First-principles data

- AuGa2(111) surface in Fm-3m, 14.3 Å film: PBE+D3(BJ) (remark: doubtful: it includes the strain energy of another functional's geometry) surface energy 0.98 J/m²
- C49-titanium disilicide(001) surface, 3.6 Å film: PBE (remark: doubtful: it includes the strain energy of another functional's geometry) surface energy 1.78 J/m²
- rutile molybdenum(IV) oxide(001) surface in P42/mnm, 8.0 Å film: PBE (remark: doubtful: a missing or small moment may come from starting with too little spin, or none) surface energy 1.24 J/m²
- PdAu2 in I4/mmm, (001) surface, 17.8 Å film: PBEsol (remark: doubtful: it includes the strain energy of another functional's geometry) surface energy 1.31 J/m²